Task: estimate the r2SCAN result for GaNdBaO₄ (P2₁2₁2₁, orthorhombic) (600 K).
Answer: lattice contribution to the thermal conductivity parallel to a 1.7 W m-1 K-1, b-axis lattice thermal conductivity 1.6 W m-1 K-1 and κL,c 1.7 W m-1 K-1

Task: estimate the r2SCAN result for Ta2Pd3S8 (Pbam) (at 300 K).
Answer: κ_lat 15 W m-1 K-1, κL (isotopically pure) 16 W m-1 K-1, κL at 100 nm grain size 7.6 W m-1 K-1, thermal diffusivity α (lattice only) 8.6 mm²/s, CV 1.76 MJ/(m³ K) and heat-capacity-weighted anharmonic linewidth-to-frequency ratio in percent 0.63

Task: estimate the r2SCAN result for α-PtNa₂O₃ (C2/c, monoclinic) (300 K).
Answer: κ_lat 9.9 W m-1 K-1, κL (isotopically pure) 10 W m-1 K-1, κL at 100 nm grain size 7.0 W m-1 K-1, thermal diffusivity α (lattice only) 3.4 mm²/s, CV 2.92 MJ/(m³ K) and heat-capacity-weighted anharmonic linewidth-to-frequency ratio in percent 1.1

Task: estimate the r2SCAN result for Ga-jadeite (GaNaSi₂O₆) (300 K).
Answer: κ_lat 6.9 W m-1 K-1, κL (isotopically pure) 6.9 W m-1 K-1, κL at 100 nm grain size 4.9 W m-1 K-1, thermal diffusivity α (lattice only) 2.6 mm²/s, CV 2.64 MJ/(m³ K) and heat-capacity-weighted anharmonic linewidth-to-frequency ratio in percent 1.7

Task: estimate the r2SCAN+rVV10 result for ordered K₂CuSb₀.₅As₀.₅ (Amm2, orthorhombic) (300 K).
Answer: κ_lat 1.1 W m-1 K-1, κL (isotopically pure) 1.1 W m-1 K-1, κL at 100 nm grain size 0.91 W m-1 K-1, thermal diffusivity α (lattice only) 0.82 mm²/s, CV 1.36 MJ/(m³ K) and heat-capacity-weighted anharmonic linewidth-to-frequency ratio in percent 3.9

Q: What does r2SCAN give for ZnGd₂BaO₅ (Pnma, orthorhombic) (600 K)?
A: The κ_lat is 1.7 W m-1 K-1, the κL (isotopically pure) is 1.7 W m-1 K-1, the κL at 100 nm grain size is 1.6 W m-1 K-1, the thermal diffusivity α (lattice only) is 0.63 mm²/s, the CV is 2.78 MJ/(m³ K) and the heat-capacity-weighted anharmonic linewidth-to-frequency ratio in percent is 7.9.

Task: estimate the r2SCAN+rVV10 result for Fe₂RbSe₃ (Cmcm, orthorhombic) (300 K).
Answer: κ_lat 1.1 W m-1 K-1, κL (isotopically pure) 1.2 W m-1 K-1, κL at 100 nm grain size 1.0 W m-1 K-1, thermal diffusivity α (lattice only) 0.76 mm²/s, CV 1.51 MJ/(m³ K) and heat-capacity-weighted anharmonic linewidth-to-frequency ratio in percent 2.2

Task: estimate the r2SCAN result for RhCuSr₂O₆ (I4/m, tetragonal) (300 K) (remark: metallic, and in good metals electrons carry most of the heat; the lattice part leaves out scattering by electrons, so may be too high).
Answer: lattice contribution to the thermal conductivity parallel to a 2.4 W m-1 K-1, b-axis lattice thermal conductivity 2.4 W m-1 K-1 and κL,c 2.2 W m-1 K-1

Task: estimate the r2SCAN result for yttrium ruthenate pyrochlore (600 K).
Answer: κ_lat 3.4 W m-1 K-1, κL (isotopically pure) 3.4 W m-1 K-1, κL at 100 nm grain size 2.4 W m-1 K-1, thermal diffusivity α (lattice only) 1.0 mm²/s, CV 3.25 MJ/(m³ K) and heat-capacity-weighted anharmonic linewidth-to-frequency ratio in percent 5.9

Task: estimate the r2SCAN result for Sr₆CaZrB₆O₁₈ (R-3, rhombohedral) (300 K).
Answer: κ_lat 1.3 W m-1 K-1, κL (isotopically pure) 1.3 W m-1 K-1, κL at 100 nm grain size 1.2 W m-1 K-1, thermal diffusivity α (lattice only) 0.59 mm²/s, CV 2.23 MJ/(m³ K) and heat-capacity-weighted anharmonic linewidth-to-frequency ratio in percent 4.1

Q: What does r2SCAN give for Sr3Ga4O9 (P-1) (at 600 K)?
A: The lattice contribution to the thermal conductivity parallel to a is 1.2 W m-1 K-1, the b-axis lattice thermal conductivity is 1.4 W m-1 K-1 and the κL,c is 1.4 W m-1 K-1.

Task: estimate the r2SCAN result for InMgYS₄ (Imma, orthorhombic) (300 K).
Answer: lattice contribution to the thermal conductivity parallel to a 6.7 W m-1 K-1, b-axis lattice thermal conductivity 6.7 W m-1 K-1 and κL,c 6.1 W m-1 K-1

Q: What does r2SCAN+U give for Co₂TeO₃F₂ (Pnma, orthorhombic) (300 K)?
A: The κ_lat is 4.2 W m-1 K-1, the κL (isotopically pure) is 4.2 W m-1 K-1, the κL at 100 nm grain size is 3.1 W m-1 K-1, the thermal diffusivity α (lattice only) is 1.6 mm²/s, the CV is 2.69 MJ/(m³ K) and the heat-capacity-weighted anharmonic linewidth-to-frequency ratio in percent is 2.3.

Q: What does r2SCAN give for HfAlCuS₄ (Imma, orthorhombic) (600 K)?
A: The lattice contribution to the thermal conductivity parallel to a is 2.0 W m-1 K-1, the b-axis lattice thermal conductivity is 2.1 W m-1 K-1 and the κL,c is 1.6 W m-1 K-1.

Task: estimate the r2SCAN+rVV10 result for ordered CrSe₀.₅S₁.₅ (P3m1, trigonal) (300 K).
Answer: lattice contribution to the thermal conductivity parallel to a 54 W m-1 K-1, b-axis lattice thermal conductivity 54 W m-1 K-1 and κL,c 1.1 W m-1 K-1

Q: What does r2SCAN+rVV10 give for silver gallium telluride (P-4m2, tetragonal) (300 K)?
A: The lattice contribution to the thermal conductivity parallel to a is 2.5 W m-1 K-1, the b-axis lattice thermal conductivity is 2.5 W m-1 K-1 and the κL,c is 1.6 W m-1 K-1.
As measured, AgGaTe2 (chalcopyrite, I-42d) has a thermal conductivity of 1 W/(m K) (300 K).